Calculated properties

one F atom on a free-standing h-BN sheet, one layer thick, with a 21.8° tilt boundary of pentagonal and heptagonal rings containing B–B bonds, side-asymmetric relaxed defect, upper side defined by convention
functional: r²SCAN+rVV10
remark: bonds of the sheet break open
zero-point correction to the barrier to pass through the sheet from where it lands (from above): 0.02 eV